DFT results

C12H14N4 (space group P-1, no. 2) by r2SCAN+rVV10 → elastic modulus c44 8.3 GPa, elastic modulus c55 31.0 GPa, elastic modulus c66 8.3 GPa, elastic modulus c14 4.3 GPa, elastic modulus c15 17.2 GPa, elastic modulus c16 4.2 GPa
Rh3ZnGa2 (space group P4/mmm) by r2SCAN → imaginary part of the interband dielectric function at 3 eV 13, imaginary part of the interband dielectric function at 5 eV 4.5
C16H14O4S (space group P-1) by r2SCAN+rVV10 → energy spacing of the two uppermost valence bands 0.03 eV
Ba2RhGa intermetallic (space group R3m, no. 160) by r2SCAN+rVV10 → imaginary part of the interband dielectric function at 0.5 eV 53, imaginary part of the interband dielectric function at 0.75 eV 19, imaginary part of the interband dielectric function at 1 eV 22, imaginary part of the interband dielectric function at 1.25 eV 23, imaginary part of the interband dielectric function at 1.5 eV 16, imaginary part of the interband dielectric function at 2 eV 12
NiRh6Pt intermetallic (space group C2/m, no. 12) by r2SCAN → size of the spin moment per nickel atom with spin-orbit interaction included 0.94 μ_B
LiTb5Sn3 intermetallic (space group P63/mcm, no. 193) by r2SCAN → density of states at the Fermi energy 0.57 per eV per atom
MoRh6Ir2 (space group C2/m), 193Ir Mössbauer spectrum by r2SCAN → Ir isomer shift relative to Ir metal 0.85 mm/s
NaPbNpBr6 (space group P-31c) by HSE06 → calculated E_g^dir 3.60 eV